Calculated properties

Cl at the bcc Mo Σ13 (431)[-111] symmetric tilt boundary, one solute atom per 1.01 nm² by DFT-r2SCAN (remark: not checked against measurements) -> ΔE_seg,FS from substitutional bulk Mo, solute in as-cleaved position, negative if bound -6.21 eV